DFT results

| formula | case | method | remark | minimum S-Co distance between adsorbate S and surface Co [Å] |
|---|---|---|---|---|
| HexSH adsorbed on bare Co(0001) | coverage 0.68 per nm², intact | vdW-DF2 | at best metastable, as a reacted form is lower in r2SCAN+rVV10 | 2.34 |